With r²SCAN+U+rVV10, we obtain for Mo2O2BrCl5 in P21 a total magnetic moment per atom of 0.00 μ_B/atom. Calculations on Ta3WMoB5O20 in I41md with HSE06 (remark: the magnetic order is undecided) yield a total magnetic moment per atom of 0.00 μ_B/atom. With r²SCAN, we obtain for Cu3Sc5S4 in R-3m a total magnetic moment per atom of 0.00 μ_B/atom. Calculations on Li4AsN3 in Ibca with r²SCAN yield a total magnetic moment per atom of 0.00 μ_B/atom. Calculations on Cr3WO6 in R-3 with r²SCAN+U yield a total magnetic moment per atom of 0.00 μ_B/atom. Calculations on Ta4Co8CuAl3 in Pm-3m with r²SCAN yield a total magnetic moment per atom of 0.00 μ_B/atom. With r²SCAN, we obtain for ordered FeGa1.5Al2.5 in Pmmn a total magnetic moment per atom of 0.00 μ_B/atom. Calculations on Fr2AgGaF6 in Fm-3m with HSEsol yield a total magnetic moment per atom of 0.00 μ_B/atom. Calculations on BeGe2P2 in I-4m2 with r²SCAN+rVV10 yield a total magnetic moment per atom of 0.00 μ_B/atom. With r²SCAN, we obtain for YAl3O6 in C2/c a total magnetic moment per atom of 0.00 μ_B/atom. With r²SCAN, we obtain for Y3CuTe5 in Cm a total magnetic moment per atom of 0.00 μ_B/atom. Calculations on SrNb2O5 in Cmmm with r²SCAN+rVV10 yield a total magnetic moment per atom of 0.00 μ_B/atom. With r²SCAN+rVV10, we obtain for Rh2Al2Bi in P-3m1 a total magnetic moment per atom of 0.00 μ_B/atom. Calculations on Zn3Sb2P4 in Pc with r²SCAN+rVV10 yield a total magnetic moment per atom of 0.00 μ_B/atom. Calculations on CuNbO3 in R3c with r²SCAN+U+rVV10 yield a total magnetic moment per atom of 0.00 μ_B/atom. Calculations on WRe2C2 in P63/mmc with r²SCAN yield a total magnetic moment per atom of 0.00 μ_B/atom.